Calculated properties

| compound | space group | system | functional | surface formation energy [J m⁻²] | measured |
|---|---|---|---|---|---|
| (100)-oriented Sc3Co2Si4 surface | C2/m | half a layer of Sc termination above Si | r²SCAN | 1.64 | - |
| (001)-oriented VAuGa surface | P4/nmm | Au termination above Ga | r²SCAN | 1.09 | - |
| Cu2CdSnSe3S | Cm | (010) surface, ending in half a plane of Cu2Se2 over CdSnSeS | r²SCAN | 0.52 | - |
| (100)-oriented fcc Al surface | - | Al termination above Al | r²SCAN | 1.09 | Al (Fm-3m): mean surface energy = 1.14 J/m² (at 23-32% of melting temperature, possibly oxidized surface, void annealing) |
| Ba2ZrTiO6 | Fm-3m | (210) surface, ending in half a plane of Ba2O2 over ZrTiO4 | r²SCAN | 1.29 | - |
| (110)-oriented TiMnSi2 surface | Pbam | 2 Si termination above 2 Ti | r²SCAN | 1.85 | - |
| LaY5S6 | C2/m | (10-1) surface, ending in LaY5S6 over LaY5S6 | r²SCAN | 0.68 | - |
| Ca2O(SO4) | C2/m | (100) surface, O termination above 2 O, S, O, Ca and Ca | r²SCAN | 0.67 | - |